[DFT (PBEsol)] Ti5CsSe8 (space group C2/m), Bi(Se) (site 3 of 4), 1 in every 16 substituted: DOS within ~0.4 eV of E_F = 0.663 states/eV per atom
[hybrid DFT (HSE06)] Ir7Y4Ge6 (space group Im-3m), neutral V(Ge), cell size N_atoms = 34: DOS within ~0.4 eV of E_F = 0.370 states/eV per atom
[HSEsol] In2BaSb (space group P4mm), Sn(In), 1 in every 16 substituted: DOS within ~0.4 eV of E_F = 0.269 states/eV per atom
[HSEsol] MoTiSiGe (space group Pmm2), Bi(Ge), 1 in every 8 substituted: DOS within ~0.4 eV of E_F = 0.428 states/eV per atom
[hybrid DFT (HSE06)] W3Mo (space group C2/m), Pb substituting for Mo, 1 in 8: DOS within ~0.4 eV of E_F = 0.324 states/eV per atom
[DFT (r2SCAN)] L12 Rh3Ti, Bi(Ti), 1 in every 8 substituted: DOS within ~0.4 eV of E_F = 0.802 states/eV per atom
[DFT (r2SCAN)] Cr3C2 (space group Cmcm), Cu substituting for Cr (site 1 of 2), 1 in 18: DOS within ~0.4 eV of E_F = 0.711 states/eV per atom
[r2SCAN+rVV10] MoW4Ta3 (space group R3), neutral W(Ta), cell size N_atoms = 32: DOS within ~0.4 eV of E_F = 0.687 states/eV per atom